Calculated properties

formula & space group & case & method & result & lab value \\
\hline
SnSi₂Ge & No. 156 & - & optB88-vdW & energy of mixing from SnSi3 and SnGe3 in the P3m1 structure 27.18 meV/atom & - \\
Heusler Co₂VSi & - & - & PBE & volume 11.4 Å³/atom & - \\
Zr₃HfO₈ & No. 121 & - & PBEsol & lattice constant a 5.056 Å; lattice constant c 10.32 Å & - \\
VTaN₂ & No. 8 & - & MACE-MPA-0 (machine-learned potential) & formation energy -0.91 eV/atom & - \\
NiSi & - & (001) surface slab, thickness of about 11 Å, with substitution of the outermost Si by Ge & PBEsol & density of states within about 0.2 eV of the Fermi level 0.393 states/eV per atom & - \\
SnZn₂SiO₆ & No. 146 & - & SCAN & hole mass (harmonic mean over directions) 2.119 m_e & - \\
orthorhombic SnCd₂O₄ & - & - & PBEsol & bulk modulus 149 GPa & - \\
Al₆NbTi & No. 65 & - & PBEsol & density 4.020 g/cm³; mean distance to the nearest neighbour 2.694 Å; lattice constant a 5.401 Å; lattice constant b 8.574 Å; lattice constant c 5.399 Å; mean distance from Nb to its 12 nearest neighbours 2.815 Å & - \\
CoS2 & Pa-3 & - & PBEsol & lattice constant a 5.394 Å & a = 5.535 Å \\
Ag₄BrClI₂ & No. 107 & 2D sheet, 1-layer & PBE+D3(BJ) & mean distance to the nearest neighbour 2.746 Å; height between the outermost atoms 3.743 Å; lattice constant a 6.047 Å & - \\
h-Al₂Ti & - & (010)-oriented surface, film thickness 12.2 Å & PBE & work function 4.25 eV & - \\
NbSiC2 & R3m & neutral Nb vacancy, 28-atom cell, from the pure elements & PBE & formation energy 3.22 eV & - \\